Calculated properties

Formula & Case & Method & Remark & Arrhenius activation energy of molecular desorption (250 °C) [eV] & Log10 of the rate constant of molecular desorption in s⁻¹ (150 °C) & Log10 of the rate constant of molecular desorption in s⁻¹ (250 °C) & Log10 of the rate constant of molecular desorption in s⁻¹ (350 °C) \\
\hline
a-SiO$_{2}$ with a surface OH coverage of 4.1 per nm² & methoxo(methyl)bis(methylcyclopentadienyl)hafnium adsorbed on a full inhibitor layer of acetic acid (bound by AcOH + OH* → C2H3O2* + H2O; 3.4 per nm²), less one molecule per cell,, 1.45 nm² cell & transition-state theory on optB88-vdW//r2SCAN+rVV10 & not checked against measurements; one patch of a glass that a learned potential made; the slab has a lower form; with estimated vibrations & 1.22 & 4.2 & 7.0 & 8.8 \\